DFT results

Formula; Space group; Case; Theory; Remark; Result
CGeSi2; P3m1; -; RPBE; -; mean density of states in a window of roughly ±0.4 eV centred on EF 0.207 states/eV per atom
rock-salt tantalum carbide; Fm-3m; -; WC; -; mean density of states in a window of roughly ±0.4 eV centred on EF 0.318 states/eV per atom
Cu3InO2; R-3m; chlorine dopant on an oxygen site (Cl_O), substituted fraction x = 1/8; PBE; -; mean density of states in a window of roughly ±0.4 eV centred on EF 0.179 states/eV per atom
Mg3NiO4; Pm-3m; -; PBEsol; not the ground state; "mean density of states in a window of roughly ±0.4 eV centred on EF 0.209 states/eV per atom; spin polarization around the Fermi energy -9.13 %; mixing enthalpy with respect to Fm-3m MgO and Fm-3m NiO -23.78 meV/atom"
InSbTe3; -; Pb substituting for Sb in a sheet, 25% Pb; PBE; doubtful; mean density of states in a window of roughly ±0.4 eV centred on EF 0.253 states/eV per atom
PdPtSi; I-4m2; cobalt dopant on a palladium site (Co_Pd), substituted fraction x = 1/8; PBE; -; mean density of states in a window of roughly ±0.4 eV centred on EF 0.376 states/eV per atom
Se4TiZr; P2/m; biaxially strained by +2.4% in the (100) plane; optB88-vdW; -; mean density of states in a window of roughly ±0.4 eV centred on EF 0.228 states/eV per atom
MoB; I41/amd; -; PBE; -; mean density of states in a window of roughly ±0.4 eV centred on EF 0.364 states/eV per atom
MoNbS8W2; P-6m2; neutral missing tungsten atom (V_W), calculated in a cell of 36 atoms; GFN1-xTB (tight binding); -; mean density of states in a window of roughly ±0.4 eV centred on EF 0.298 states/eV per atom
Ag3CaLi2; P-3m1; -; PBE; -; "mean density of states in a window of roughly ±0.4 eV centred on EF 0.378 states/eV per atom; ω_max(Γ) of the simulation cell 328.8 cm⁻¹"
Al2As3Sc; P-6m2; lead dopant on an aluminum site (Pb_Al), x_Pb = 25%; PBEsol; -; mean density of states in a window of roughly ±0.4 eV centred on EF 0.397 states/eV per atom
HfMoSi; Pnma; -; PBEsol; -; mean density of states in a window of roughly ±0.4 eV centred on EF 0.438 states/eV per atom
Hf2N6Ta3Zr; P3m1; -; r2SCAN+rVV10; -; mean density of states in a window of roughly ±0.4 eV centred on EF 0.284 states/eV per atom
HfTi4N5; R-3m; Zr substituting for Hf, 1 in 4; PBEsol; -; mean density of states in a window of roughly ±0.4 eV centred on EF 0.395 states/eV per atom
body-centered cubic molybdenum; -; neutral vacancy (V_Mo), calculated in a cell of 32 atoms; PBEsol; -; mean density of states in a window of roughly ±0.4 eV centred on EF 0.677 states/eV per atom
Be5Hf; P6/mmm; neutral beryllium on the hafnium site (Be_Hf), calculated in a cell of 54 atoms; PBE; -; mean density of states in a window of roughly ±0.4 eV centred on EF 0.250 states/eV per atom
MoN2Ta; P3; -; r2SCAN+SOC; -; mean density of states in a window of roughly ±0.4 eV centred on EF 0.498 states/eV per atom
As3BGaIn; P3m1; -; PBE; -; mean density of states in a window of roughly ±0.4 eV centred on EF 0.071 states/eV per atom
tungsten mononitride (WN); P63/mmc; bismuth dopant on a tungsten site (Bi_W) (site 1 of 2), x_Bi = 25%; RPBE; -; mean density of states in a window of roughly ±0.4 eV centred on EF 0.383 states/eV per atom
C5Mo2Si3; R3m; indium dopant on a silicon site (In_Si) (site 3 of 3), substituted fraction x = 1/12; r2SCAN; -; mean density of states in a window of roughly ±0.4 eV centred on EF 0.322 states/eV per atom
NbS4Sn; P-3m1; -; LDA; -; mean density of states in a window of roughly ±0.4 eV centred on EF 0.310 states/eV per atom
Ti2Sn2S5Te3; Pm; -; PBE+D3(BJ); doubtful: the average over energy may be far from the value at the Fermi level itself, and can even change the other way; mean density of states in a window of roughly ±0.4 eV centred on EF 0.370 states/eV per atom
B6Mg3Ni18Pt2; Fmm2; dopant pair: middle; r2SCAN; doubtful; mean density of states in a window of roughly ±0.4 eV centred on EF 0.680 states/eV per atom
ThGeSe; I4/mmm; -; SCAN; -; mean density of states in a window of roughly ±0.4 eV centred on EF 0.187 states/eV per atom